| compound | symmetry | case | functional | result |
|---|---|---|---|---|
| Mo3ReS8 | - | sheet | GFN1-xTB (tight binding) | density of states N(E) averaged over approximately EF ± 0.2 eV 0.297 states/eV per atom |
| hexagonal tin molybdenum selenide SnMoSe₄ | P6̄m2 | - | LAK | density of states N(E) averaged over approximately EF ± 0.2 eV 0.175 states/eV per atom |
| hexagonal ruthenium lead germanide Ru₆PbGe | P6̄m2 | - | PBE | density of states N(E) averaged over approximately EF ± 0.2 eV 1.357 states/eV per atom; spin polarization ratio near the Fermi energy -6.37 %; maximum atom-resolved spin moment 0.515 μ_B |
| Ba2BiNbO6 | P4/mmm | - | LDA | density of states N(E) averaged over approximately EF ± 0.2 eV 0.121 states/eV per atom |